DFT results

Ti (titanium) (space group #194), migration of the Si interstitial by r²SCAN (remark: not checked against measurements; activation energies built on it missed their lab check) → migration barrier in all three dimensions 0.25 eV
loss of PH₃ from InH₃(PH₃) to give InH₃ in the gas phase by ωB97M-V//ωB97X-D3(BJ) (remark: not checked against measurements) → 0 K bond dissociation energy 0.36 eV
substitutional B on the Ti site in amorphous Ti₄₂C₁₇N₄₁, average over sites by r²SCAN (remark: not checked against measurements; a learned potential made the glass; sites were chosen for an easy hop of the host's atom) → migration barrier into a neighboring Ti vacancy 1.63 eV
amorphous InGaZnO_x (In/Ga/Zn molar ratio 2/2/1), Ga atom (bonded to 4 O; 3.09 Å from the defect) at interstitial H (charge -1; as a hydroxyl; nearest metals Zn at 2.4 Å, In at 2.7 Å, In at 2.8 Å, Ga at 2.9 Å and In at 3.1 Å) by HSE06 on r2SCAN geometries (remark: such values missed their lab check; a learned potential made the glass; metals trap two of the electrons, and in HSE06 such forms are almost never as stable as charge +1) → C_Q (e²qQ/h) of ⁷¹Ga 19.7 MHz
Al₃Sc thermal ALD on Al/Sc-terminated Al₃Sc(111) using ScI₃ followed by AlH₃(N(CH₃)₃), doses: 10 Pa for 2 s then 100 Pa for 10 s, with 5 s purges by a mean-field microkinetic model on RPBE//rev-vdW-DF2 (worse than guessing on published processes) (remark: this model missed its lab check; some by-products' volatility is assumed; saturation is unsure, as dense layers rebuild the surface; the cycles deposit an excess of the co-reactant's metal, off the film's composition; the co-reactant alone keeps depositing its own metal) → net areal density of Al atoms added per cycle at 300 °C 7.8e+06 atoms/nm², net areal density of Sc atoms added per cycle at 300 °C 0.39 atoms/nm²
abstraction reaction In(CH₃)₃ + CH₃ → In(CH₂)(CH₃)₂ + CH₄ in the gas phase by transition-state theory with Eckart tunneling on PW6B95-D3(BJ)//ωB97X-D3(BJ) → log₁₀[k∞(100 °C)/(cm³ molec⁻¹ s⁻¹)] -17.9, log₁₀[k∞(200 °C)/(cm³ molec⁻¹ s⁻¹)] -17.0, log₁₀[k∞(300 °C)/(cm³ molec⁻¹ s⁻¹)] -16.3, log₁₀[k∞(400 °C)/(cm³ molec⁻¹ s⁻¹)] -15.8
gas-phase dissociative electron attachment e⁻ + GeMe2(NH2) → GeMe(NH2) + CH3⁻ by CCSD(T)//ωB97X-D3(BJ) (remark: not checked against measurements) → minimum energy thermochemically required for the reaction at 0 K 1.41 eV
wurtzite-structure Al₀.₈₃Sc₀.₁₇N with 4.17% of its cation sites occupied by Gd, zero external stress, random alloy modelled by one Al₃₈Sc₈Gd₂N₄₈ SQS by HSE06 on r2SCAN+rVV10 geometries (remark: this method missed its lab check; 4f levels left out) → calculated band gap Eg (counting any defect levels) 4.87 eV
gas-phase reaction Ru(chd)(CO)2 + HOSiH2OSiH2OH → RuH(OSiH2OSiH2OH)(chd)(CO)2, second reactant: a molecular model of a pair of neighbouring silanols; surface modeled: silica; chd: 1,3-cyclohexadiene by PW6B95-D3(BJ)//ωB97X-D3(BJ) (remark: not checked against measurements; a proton relay through the neighboring OH wasn't searched, and can be far lower) → singlet TS enthalpy relative to isolated reactants (T = 298 K) 72.4 kJ mol⁻¹
Cu(PH₃)⁺ formation from gas-phase CuCl(PH₃) (e⁻ + CuCl(PH₃) → Cu(PH₃)⁺ + Cl + 2e⁻) by ωB97M-V//ωB97X-D3(BJ) (remark: not checked against measurements) → minimum energy thermochemically required for the reaction at 0 K 10.74 eV
near-interfacial V_O defect with one N atom added, a-Al₂O₃ on a-InGaZn₄O₇, z = 0.2 Å into amorphous Al₂O₃, with z = 0 at interface 1 by HSE (remark: one site in one model; a nearby site is lower; a lower state of another sort isn't counted; not checked against measurements) → binding energy Eb referenced to an isolated N atom, positive for a bound state, with the defect charge unchanged at +1 3.86 eV
wurtzite CoO(0001) with 5.7 bridging OH per nm² (a model of cobalt's native oxide), reaction O-H* + SiMe3(NMe2) → O-SiMe3* + HNMe2 (SiMe3(NMe2) = (dimethylamino)trimethylsilane), 1.40 nm² cell by HSE06-D3(BJ)//r2SCAN+rVV10 (remark: not checked against measurements) → reaction energy to the adsorbed products, relative to the separated reactants -1.30 eV, energy of the separated products relative to the separated reactants -0.88 eV, desorption energy of the gaseous by-product 0.42 eV
Al(CH3)Cl2 adsorbed on Al-terminated RuAl(100) by rev-vdW-DF2 (remark: this method missed its lab check) → energy of adsorption (negative = exothermic) -2.19 eV, formation energy referenced to solid Al and gas-phase CH₄, HCl and H₂ -3.73 eV
amorphous InGaZnO_x (In/Ga/Zn molar ratio 3/1/2), In atom (neighbours O at 2.05, 2.06, 2.09, 2.21 and 2.31 Å; nearest metal Zn at 3.14 Å), quenched sample no. 5, free of defects by HSE06 ΔSCF on r2SCAN geometries (remark: not checked against measurements; a learned potential made the glass) → EB(In 3d) − ⟨EB(In 3d, defect-free film)⟩ -0.15 eV
BF₃ on the hydroxylated (1̄11) facet of monoclinic-phase HfO₂ bearing both terminal (2.3 nm⁻²) and bridging (2.3 nm⁻²) OH, intact molecule, surface coverage 0.76 nm^-2 by r2SCAN+rVV10 (remark: not checked against measurements) → adsorption energy, defined as E(adsorbate/surface) − E(surface) − E(free adsorbate) -2.09 eV
H_i in a-In-Ga-O (In:Ga = 3:1), model 8 (180 atoms/cell) by HSE06 (relaxed in HSE06) + transition-state theory with r2SCAN prefactors (remark: a learned potential made the glass; the activation energy is too high, to judge by measurements) → Ea(D) of the defect (q = +1, 100–400 °C) 1.49 eV, log D0 (base 10, D0 in cm²/s) from the Arrhenius relation D = D0 exp(-Ea/kT), q = +1, 100 to 400 °C -1.6
amorphous Si₃N₄ with surface densities of 4.3 NH₂ and 4.3 NH per nm², reaction N-H* + HfCp(OMe)3 → N-Hf(C5H5)(OMe)2* + MeOH (HfCp(OMe)3 = (cyclopentadienyl)trimethoxohafnium), slab cell with a surface area of 1.16 nm² by optB88-vdW//r2SCAN+rVV10 (remark: r2SCAN+rVV10 missed its lab check on barriers; its edge-sharing tetrahedra may be unusually reactive; one patch of a glass that a learned potential made; the slab has a lower form) → transition-state energy relative to the adsorbed state 0.69 eV, ΔETS (vs. separated reactants) -0.62 eV
cubic strontium titanate, Al atom occupying a Sr lattice site, Δμi = 0 for all elements, relative to the elemental phases by HSE (remark: not checked against measurements) → formation energy ΔEf with the Fermi level at the center of the bandgap 1.15 eV, lowest-formation-energy charge state at midgap 1 e, E_form at the VBM (q = +1) -0.51 eV
gaseous TeH(NEtMe), name: (ethylmethylamido)hydridotellurium by ωB97M-V without VV10//ωB97X-D3(BJ) → μ_tot 0.91 D
a-In₂O₃, O atom (bonded to 3 In at 2.12 to 2.19 Å), quenched sample no. 1, free of defects by r²SCAN (remark: such values missed their lab check; a learned potential made the glass) → ¹⁷O quadrupole coupling constant (C_Q) 4.30 MHz, asymmetry parameter η of the electric field gradient tensor 0.41
CoSi2 (space group Fm-3m), randomly placed interstitial C atoms, 12.1 per 100 lattice sites, begun on the site that a DFT search chose, atoms at rest, averaged over directions by PBEsol + Kubo-Greenwood (remark: not checked against measurements; the interstitials may not be on their most stable site; another site could change it twofold or more; the lattice partly rebuilt itself on relaxing; some light atoms bonded to each other; not fully relaxed) → ρ_res 142 micro-ohm cm, specific residual resistivity of the defects ρ0/c 12 μΩ cm per % of sites
F occupying the oxygen site in a-InGaZnO₄ cooled from the melt at 270 K/ps, O site, original bond lengths 1.88 Å (Ga), 2.08 Å (In), 2.28 Å (Zn), 2.36 Å (In) by DD-PBE0 (remark: a learned potential made the glass; not checked against measurements; one site in one model; includes a lasting rearrangement of the glass) → transition level (1+/1−) below Ec -0.09 eV
Re₂N (space group #194), at the r2SCAN equilibrium geometry by PBEsol + Boltzmann transport with a constant mean free path (remark: the same calculation in r2SCAN missed its lab check) → weak-field ordinary Hall coefficient at 295 K with the magnetic field along the a axis -0.049 ×10⁻¹⁰ m³/C, ordinary part of the weak-field Hall coefficient at 295 K for H//c (RH < 0 if electron-like) -2.03 ×10⁻¹⁰ m³/C, orientationally averaged weak-field ordinary Hall coefficient at 295 K -0.710 ×10⁻¹⁰ m³/C
OH-terminated m-ZrO₂(1̄11) (4.5 bridging OH nm⁻²), reacted HexSH (split into C6H13S (on Zr) and H (on O)), 0.75 nm⁻² coverage by r2SCAN on r2SCAN+rVV10 geometries (remark: other products may be lower) → adsorption-induced vacuum level shift ΔE_vac (relative to the surface without adsorbate) 0.00 eV
the gas-phase dissociative ionization e⁻ + MoF2Cl2 → MoFCl2⁺ + F + 2 e⁻ by PBE0-D3(BJ)//ωB97X-D3(BJ) (remark: not checked against measurements) → minimum energy thermochemically required for the reaction at 0 K 13.61 eV
Langmuir–Hinshelwood reaction between MoO₂(NH)Cl₂* and H* giving MoO₂(NH)Cl* and HCl* on Mo/N-terminated beta-Mo₂N(001) by r2SCAN+rVV10//rev-vdW-DF2 (remark: the same calculation in rev-vdW-DF2 missed its lab check; only an estimate, as no saddle converged) → energy barrier measured from the isolated adsorbed reactants 2.08 eV
wurtzite InN (space group P63mc), Co on In's site by r²SCAN → d_min(Co–N), q = +2 1.81 Å, Co displacement from the ideal lattice site, charge state +2 0.01 Å, d_min(Co–N), q = +1 1.91 Å, Co displacement from the ideal lattice site, charge state +1 0.02 Å
Pb₂Rh₃S₂ (space group #166), at the r2SCAN equilibrium geometry by LAK + Boltzmann transport with a constant mean free path (remark: the same calculation in r2SCAN missed its lab check) → 295 K Hall concentration (unsigned, from the mean Hall coefficient) 1.33 ×10²² cm⁻³, Hall-effect mobility at 295 K per nm of carrier mean free path 1.96 cm²/(V s)
wurtzite cadmium sulfide, Sb atom occupying a Cd lattice site, Δμi = 0 for all elements, relative to the elemental phases by r2SCAN+rVV10 with HSE06 band edges (remark: not checked against measurements) → formation energy ΔEf with the Fermi level at the center of the bandgap 1.92 eV, lowest-formation-energy charge state at midgap 1 e
the gas-phase dissociative ionization e⁻ + Zn(OAc) → Zn⁺ + OAc + 2 e⁻ by r2SCAN-D4//ωB97X-D3(BJ) (remark: not checked against measurements) → minimum energy thermochemically required for the reaction at 0 K 11.40 eV
splitting of chemisorbed SiClI into adsorbed SiI and a chlorine adatom on Si-terminated Mo₃Si(110) by harmonic transition-state theory on RPBE//rev-vdW-DF2 → log10 k_fwd (s⁻¹) at 200 °C 6.9, log10 k_fwd (s⁻¹) at 300 °C 7.9, log10 k_fwd (s⁻¹) at 400 °C 8.6, 300 °C reverse rate constant per site at unit coverages, log10(k/s⁻¹) 8.6
gas-phase addition of HCl to WO₂Cl₂ to form WO(OH)Cl₃ by ωB97M-V//ωB97X-D3(BJ) (remark: not checked against measurements; part of the path wasn't followed, so the barrier may be higher) → singlet TS enthalpy relative to isolated reactants (T = 298 K) 37.5 kJ mol⁻¹